| formula | space group | system | method | remark | result |
|---|---|---|---|---|---|
| GeLi2O3 | No. 9 | - | rigid-ion Morse (force field) | - | VRH shear modulus G 31.19 GPa; E_VRH 80.81 GPa; Poisson's ratio (Hill) 0.296; polycrystalline longitudinal sound velocity 5.603 km/s; shear sound speed (polycrystalline) 3.019 km/s; elastic Debye temperature θD 452.8 K |
| AgAuGa2Se8 | No. 2 | - | MACE-MPA-0 (machine-learned potential) | - | VRH shear modulus G 13.61 GPa; E_VRH 36.03 GPa; Poisson's ratio (Hill) 0.323; polycrystalline longitudinal sound velocity 2.884 km/s; shear sound speed (polycrystalline) 1.474 km/s; elastic Debye temperature θD 171.0 K |
| AgBGe4N4 | P-43m | - | PET-OMAD-S (machine-learned potential) | doubtful: the cell is unstable against strain in DFT | VRH shear modulus G 2.85 GPa; E_VRH 8.33 GPa; C11 35.07 GPa; C12 32.58 GPa; C44 4.91 GPa; Poisson's ratio (Hill) 0.459 |
| Al4As2Bi | No. 1 | - | PET-OMat-S (machine-learned potential) | - | VRH shear modulus G 19.60 GPa; E_VRH 51.82 GPa; Poisson's ratio (Hill) 0.322; polycrystalline longitudinal sound velocity 3.978 km/s; shear sound speed (polycrystalline) 2.037 km/s; elastic Debye temperature θD 237.4 K |
| K4ThS4 | C2/m | - | DFT-PBEsol | - | VRH shear modulus G 11.21 GPa; E_VRH 28.80 GPa; Poisson's ratio (Hill) 0.284; polycrystalline longitudinal sound velocity 3.553 km/s; shear sound speed (polycrystalline) 1.950 km/s |
| CrFeMn2 | No. 225 | - | PET-OMat-S (machine-learned potential) | doubtful: the cell is unstable against strain in DFT | VRH shear modulus G 75.31 GPa; E_VRH 189.9 GPa; C11 183.7 GPa; C12 106.4 GPa; C44 117.5 GPa; Poisson's ratio (Hill) 0.261 |
| InNSc2 | No. 166 | - | SevenNet-0 (machine-learned potential) | - | VRH shear modulus G 44.45 GPa; E_VRH 120.2 GPa; C11 216.4 GPa; C12 118.5 GPa; C13 94.04 GPa; C33 181.3 GPa |
| AlP3Ta8 | No. 89 | - | SevenNet-l3i5 (machine-learned potential) | - | VRH shear modulus G 69.70 GPa; E_VRH 188.6 GPa; C11 302.3 GPa; C12 172.0 GPa; C13 181.3 GPa; C33 255.0 GPa |
| F3NaV | No. 74 | - | DFT-PBEsol | - | VRH shear modulus G 20.71 GPa; E_VRH 57.12 GPa; max. atomic spin moment ms 2.566 Bohr magnetons; Poisson's ratio (Hill) 0.379; polycrystalline longitudinal sound velocity 5.507 km/s; shear sound speed (polycrystalline) 2.429 km/s |
| F5FrKMn | No. 47 | - | DFT-PBEsol | - | VRH shear modulus G 9.24 GPa; E_VRH 24.48 GPa; maximum phonon frequency at Γ (simulation cell) 561.1 cm^-1; max. atomic spin moment ms 3.280 Bohr magnetons; Poisson's ratio (Hill) 0.325; polycrystalline longitudinal sound velocity 2.854 km/s |
| PdSc2Ti | No. 123 | in the Sc2ZrPd lattice | DFT (r2SCAN) | - | VRH shear modulus G 33.24 GPa; E_VRH 85.63 GPa; C11 126.8 GPa; C12 40.51 GPa; C13 51.77 GPa; C33 77.06 GPa |
| O6SrTeZr | No. 149 | - | MACE-MPA-0 (machine-learned potential) | - | VRH shear modulus G 40.02 GPa; E_VRH 103.5 GPa; C11 185.7 GPa; C12 91.84 GPa; C13 42.52 GPa; C33 94.01 GPa |
| Nb8Ni3Pd | No. 12 | - | MACE-MPA-0 (machine-learned potential) | - | VRH shear modulus G 45.97 GPa; E_VRH 127.5 GPa; Poisson's ratio (Hill) 0.386; polycrystalline longitudinal sound velocity 5.296 km/s; shear sound speed (polycrystalline) 2.279 km/s; elastic Debye temperature θD 304.0 K |
| CaCoGe | No. 12 | at 6 gigapascals | PET-OMAD-S (machine-learned potential) | - | VRH shear modulus G 36.33 GPa; E_VRH 95.05 GPa; relative enthalpy ΔH vs. the P4/nmm polymorph 134.3 meV atom⁻¹; Poisson's ratio (Hill) 0.308; polycrystalline longitudinal sound velocity 4.883 km/s; shear sound speed (polycrystalline) 2.571 km/s |
| Mg2Se4Sn | No. 121 | - | PET-MAD-S 1.6+D3(BJ) (machine-learned potential) | - | VRH shear modulus G 14.55 GPa; E_VRH 37.57 GPa; C11 40.79 GPa; C12 18.67 GPa; C13 28.00 GPa; C33 44.00 GPa |
| PtSeTl | No. 12 | - | PET-OMat-S (machine-learned potential) | - | VRH shear modulus G 7.14 GPa; E_VRH 18.90 GPa; Poisson's ratio (Hill) 0.324; polycrystalline longitudinal sound velocity 1.680 km/s; shear sound speed (polycrystalline) 0.857 km/s; elastic Debye temperature θD 95.00 K |